DFT results

Within r²SCAN+rVV10, strontium tellurate (#14) is found to have a volumetric mass density of 5.14 g/cm³, an energy above the convex hull of competing phases of -91 meV atom⁻¹ and an E_coh of 4.66 eV/atom.
Mg₂Ga₂Te₅ (#164) was studied in r²SCAN+rVV10, where its volumetric mass density equals 5.14 g/cm³, its energy above the convex hull of competing phases equals 26 meV atom⁻¹ and its E_coh equals 3.12 eV/atom.
silver gallium telluride (#122) was studied in r2SCAN, where its volumetric mass density equals 5.85 g/cm³, its energy above the convex hull of competing phases equals -40 meV atom⁻¹ and its E_coh equals 2.90 eV/atom. When AgGaTe2 (I-42d) is measured, the density is 6.05 g/cm³ (chalcopyrite, X-ray) and the cohesive energy is 2.81 eV per atom (heat of atomization).
Mg₃In₂S₆ (#12) was studied in r2SCAN, where its volumetric mass density equals 3.70 g/cm³, its energy above the convex hull of competing phases equals 68 meV atom⁻¹ and its E_coh equals 3.72 eV/atom.
Within r2SCAN, Y₈As₄S₃ (#12) is found to have a volumetric mass density of 5.05 g/cm³, an energy above the convex hull of competing phases of 26 meV atom⁻¹, an E_coh of 5.44 eV/atom and a D(E_F) of 0.45 per eV per atom.
Within r2SCAN, HfTaN (#164) is found to have a volumetric mass density of 14.46 g/cm³, an energy above the convex hull of competing phases of 120 meV atom⁻¹, an E_coh of 7.53 eV/atom and a D(E_F) of 0.37 per eV per atom.
La₃SnS₆ (#8) was studied in r²SCAN+rVV10, where its volumetric mass density equals 4.54 g/cm³, its energy above the convex hull of competing phases equals 70 meV atom⁻¹ and its E_coh equals 5.44 eV/atom.
Within r2SCAN, Mn₃Rh₁₃ (#229) is found to have a volumetric mass density of 11.34 g/cm³, an energy above the convex hull of competing phases of 13 meV atom⁻¹, an E_coh of 5.19 eV/atom and a D(E_F) of 1.05 per eV per atom.
ZrOTe (P4/nmm) was studied in r²SCAN+rVV10, where its volumetric mass density equals 6.50 g/cm³, its energy above the convex hull of competing phases equals 23 meV atom⁻¹ and its E_coh equals 6.16 eV/atom.
FeSbS (P21/c) was studied in rev-vdW-DF2, where its volumetric mass density equals 7.03 g/cm³ and its energy above the convex hull of competing phases equals -67 meV atom⁻¹. In experiments on it, the density is 6.72 g/cm³ (gudmundite).
La₆ZnSi₂ (#71) was studied in r2SCAN, where its volumetric mass density equals 5.80 g/cm³, its energy above the convex hull of competing phases equals 30 meV atom⁻¹, its E_coh equals 4.27 eV/atom and its D(E_F) equals 0.79 per eV per atom.
YNi₃ZnAl (#189) was studied in r2SCAN, where its volumetric mass density equals 6.78 g/cm³, its energy above the convex hull of competing phases equals 5 meV atom⁻¹, its E_coh equals 4.36 eV/atom and its D(E_F) equals 0.44 per eV per atom.